Relaxed structures from a DFT study of the etch step (*Ge)2(*GeCl)SiCl + Cl(g) → (*Ge)2SiCl2 + *GeCl• (Cl• breaking the Si-Ge dimer bond, from the Si side) on Si0.5Ge0.5(100)-(2×1), with one Cl on each dimer atom

They can include metastable forms and reference structures, such as a clean host or a free molecule. Learned potentials proposed many of the starting structures, and made any amorphous part.

A slab (Cl9Ge28H16Si28, net moment 1 μB), relaxed in r2SCAN+rVV10 with the first 32 atoms held:
81
Lattice="11.0667 0 0 0 11.0667 0 0 0 27.5" pbc="T T F"
H 3.596 0.844 6.008
H 9.13 0.837 6.006
H 4.704 1.918 6.013
H 10.255 1.961 6.027
H 0.814 3.578 6.035
H 6.37 3.603 6.013
H 1.926 4.693 6.019
H 7.489 4.716 6.039
H 9.122 6.337 6.039
H 3.593 6.368 6
H 4.722 7.494 6.027
H 10.248 7.492 6.04
H 0.82 9.111 6.042
H 6.348 9.117 6.04
H 1.931 10.231 6.012
H 7.464 10.232 6.009
Ge 2.767 0 6.954
Ge 8.3 0 6.954
Si 0 2.767 6.954
Ge 5.533 2.767 6.954
Ge 2.767 5.533 6.954
Si 8.3 5.533 6.954
Si 0 8.3 6.954
Si 5.533 8.3 6.954
Si 1.383 1.383 8.337
Ge 6.917 1.383 8.337
Si 4.15 4.15 8.337
Ge 9.683 4.15 8.337
Si 1.383 6.917 8.337
Si 6.917 6.917 8.337
Ge 4.15 9.683 8.337
Ge 9.683 9.683 8.337
Si 2.726 2.804 9.675
Si 0.051 5.51 9.701
Ge 5.542 5.525 9.716
Ge 2.744 8.28 9.731
Si 8.256 8.303 9.68
Si 5.544 11.049 9.712
Ge 0.01 0.036 9.752
Ge 8.33 2.754 9.775
Ge 4.115 1.382 10.998
Ge 9.659 6.898 10.981
Si 1.37 4.126 11.136
Si 6.944 4.169 11.077
Si 1.396 9.691 11.072
Si 9.737 1.421 11.184
Ge 4.141 6.899 11.186
Ge 6.902 9.663 11.156
Ge 5.536 2.782 12.383
Si 8.29 5.561 12.388
Ge 11.031 8.315 12.378
Si 2.766 11.049 12.386
Ge 8.356 0.032 12.559
Si 0.043 2.76 12.576
Ge 2.726 5.488 12.618
Si 5.505 8.281 12.587
Si 6.917 6.84 13.816
Si 4.105 9.731 13.827
Si 1.46 1.3 13.856
Ge 6.866 1.411 13.903
Ge 9.637 4.224 13.859
Ge 1.277 6.987 13.933
Si 9.781 9.696 13.855
Ge 4.214 4.078 13.981
Ge 8.588 8.024 15.033
Si 5.087 0.373 15.078
Ge 3.364 2.082 15.134
Ge 7.762 3.315 15.141
Si 6.043 5.088 15.14
Ge 2.249 8.885 15.111
Si 0.487 10.619 15.092
Si 10.997 5.567 15.291
Cl 1.266 4.25 16.119
Cl 7.834 8.783 16.902
Cl 11.027 0.063 17.003
Cl 10.127 6.301 17.01
Cl 5.506 10.985 17.02
Cl 5.603 5.642 17.061
Cl 2.746 8.357 17.148
Cl 8.329 2.841 17.173
Cl 3.118 2.211 17.293
